hexagonal BN, Si-C pair (Si_{B}–C_{N}), at the measured lattice, charge +1, spin 1/2, about Cs symmetry, nucleus: B with 3 N at 1.44 to 1.46 Å, 2.79 Å from the atom with the most spin | PBEsol on HSE06 geometries | isotropic ¹¹B hyperfine coupling constant: -1.54 MHz | ¹¹B anisotropic hyperfine constant b (A∥ = a + 2b): 0.58 MHz | ¹¹B quadrupolar coupling constant C_Q: 3.49 MHz | integrated spin magnetization in the atom's Voronoi volume: 0.010 electrons